Simulation summary

crystal  system  functional  remark  result
a-InGaZnO4  O atom (bonded to 1 In, 1 Ga and 2 Zn; 2.53 Å from the defect) at interstitial H (charge -1; as H on metal; nearest metals Zn at 1.7 Å, In at 1.9 Å, Zn at 2.4 Å, In at 3.1 Å and Ga at 3.5 Å)  LAK on r2SCAN geometries  such values missed their lab check; a learned potential made the glass; usually not the lowest form at this charge  ¹⁷O QCC (C_Q) 2.73 MHz
5-layer stack of InSe in AbbA BccB CaaC AbbA BccB stacking  sites lettered from the bottom, anions in capitals  optB86b-vdW  not checked against measurements  absolute VBM position (referenced to the vacuum above) -5.572 eV; conduction band minimum relative to the top vacuum level -4.975 eV
hydrogenated a-SiC containing 42 atom % H (Si40C44H60 supercell)  reaction Si-H + H2 → Si-H + H2 of one molecule with one Si-H bond, at one 1.5 Å bond picked as typical, with the attacked Si bonded to 1 H and 3 C, and the leaving H to 1 Si  r2SCAN+rVV10  this method missed its lab check on reaction energies; the glass is a bond-switching model; an exchange, so it measures only a rearrangement of the glass  reaction energy ΔE (from the isolated molecule and bare glass, byproduct released as gas, negative if favorable) 0.00 eV
wz-AlN:Mg,V with 4.17% Mg and 2.08% V as percentages of all cation sites  stress-free, one quasi-random Al45Mg2VN48 cell, lowest unconstrained path found for polarization reversal in 48 formula units  r2SCAN+rVV10  -  cell volume per cation at the saddle point 21.36 Å3; saddle-point c/a ratio 1.615; theoretical bandgap energy (at the transition state) 1.6 eV
(41-52) twin boundary of hexagonal close-packed Ru  -  DFT (PBEsol)  the same calculation in r2SCAN missed its lab check  GB energy 2.281 J/m2
α-cristobalite SiO2(101) with 4.9 single silanols per nm²  O atom (in ClH2OSi; bonded to H and Si; accepting an H bond from O, donating an H bond to O) of the adsorbed product of the step O-SiHCl2* + H2O → O-SiHCl(OH)* + HCl (earlier: SiHCl3 binds at O-H and loses Cl as HCl), coverage 0.61 per nm²  r2SCAN ΔSCF on r2SCAN+rVV10 geometries  not checked against measurements; the product may have lower forms  XPS chemical shift of O 1s vs. O bonded to 2 H in H2O(g) -1.44 eV; O 1s initial-state shift vs. O bound to 2 H in H2O(g) 0.71 eV; final-state relaxation contribution to the O 1s chemical shift from oxygen bonded to 2 hydrogen atoms in the free H2O molecule -2.15 eV
amorphous multicomponent oxide with In, Ga and Zn cations in a mole ratio of 1:3:2  O atom (bonded to 2 Ga and 1 Zn; 3.45 Å from the defect) at an O vacancy (charge +2; the missing O was bonded to 3 Ga; nearest metals Ga at 2.3 Å, Ga at 2.6 Å, Ga at 2.8 Å, Ga at 2.8 Å and Zn at 2.9 Å)  r2SCAN meta-GGA  such values missed their lab check; a learned potential made the glass  ¹⁷O QCC (C_Q) 4.56 MHz; asymmetry parameter of the nuclear quadrupole interaction 0.61
aqueous reaction of the OH⁻ ion with Sn(OH)3–OSi(OH)3 (a molecular model of tin silicate) to cleave the Sn–O linkage  3 further explicit waters, etchant at 1 mol/L, hydrolysis  ωB97M-V/SMD//B3LYP-D4  this method missed its lab check; no saddle was found, so a constrained structure stands in for it; includes the metal's uptake of water; the metal may hold too few waters; forms with a further bridge, which can be much lower, were left out  relative Gibbs free energy of the Sn–O cleavage TS at 25 °C (separated reactants = 0) -64.7 kJ mol⁻¹
otherwise H-covered 4H-SiC(0001)  reaction CH3* + H* → CH4(g) (recombinative desorption) at two neighbouring top atoms (Si-CH3 and Si-H), 0.98 nm² cell  rev-vdW-DF2//r2SCAN+rVV10  not checked against measurements  ΔE_rxn (to separated products) 2.99 eV; reaction energy (to the adsorbed products, before desorption) 3.01 eV
gas-phase ion-pair formation e⁻ + WO(OMe) → WO⁻ + OCH3⁺ (rearranged) + e⁻  -  r2SCAN-D4//ωB97X-D3(BJ)  not checked against measurements  0 K thermochemical limit for the reaction 10.99 eV
interstitial hydrogen near the interface between Si3N4 and Si(001)  7.2 Å into the Si from interface 1, bonded to 2 Si at charge +1, bonded to 1 Si at charge -1  HSE06 hybrid DFT  one site in one model; this method missed its lab check  effective electron correlation energy, U_eff, of the defect in charge state 0 -0.27 eV
alpha-Al2O3  (H_i–Si_Al) defect complex, charge -1, spin 1/2, about C3 symmetry, nucleus: Al with 6 O at 1.84 to 1.98 Å, 3.2 Å from the atom with the most spin, mean of 3 alike  PBEsol on HSE06 geometries  the sign means little, as η is near 1  aluminum-27 nuclear quadrupole coupling eQV_zz/h 1.89 MHz
unsupported 6-cation-layer (100) slab cleaved from ferroelectric o-ZrO2 (Pca21)  polar axis c, 1×2 cell, bare, doped with 1 Al for Zr and 1 interstitial H per 51 Å² cell, dopants in the second cation layer  one-shot HSE06 on r2SCAN+rVV10 orbitals and geometries  the same calculation in r2SCAN+rVV10 missed its lab check; the doped film is only metastable; the doped film is only metastable with the dopants in the middle  E_seg (referenced to the film center, negative if favorable) -0.225 eV per Al
Hf(NMe2)4 adsorbed on bare NiAl(110)  coverage 1.08 per nm², intact  r2SCAN+rVV10  this method missed its lab check  adsorption energy (negative if bound) -2.44 eV
amorphous multicomponent oxide with In, Ga and Zn cations in a mole ratio of 2:1:2  Ga atom (neighbours O at 1.84, 1.88, 1.95, 1.97 and 2.09 Å; nearest metal Zn at 2.96 Å), defect-free, quenched sample 4  r2SCAN meta-GGA  not checked against measurements; a learned potential made the glass  Ga 1s binding energy shift in the initial-state approximation, relative to the Ga mean in the pristine film -0.08 eV
the reaction SiClOCH(CH2N(CH3)2)(CH3)* → SiOCH(CH2N(CH3)2)(CH3)* + Cl* on Si-terminated NiSi2(111)  -  harmonic transition-state theory on r2SCAN+rVV10//rev-vdW-DF2  the same calculation in rev-vdW-DF2 missed its lab check on barriers  log10 k_fwd (s⁻¹) at 200 °C 9.2; log10 k_fwd (s⁻¹) at 300 °C 9.9; log10 k_fwd (s⁻¹) at 400 °C 10.4; log10 of the reverse rate constant in s⁻¹ at 300 °C, per site at unit coverages 8.0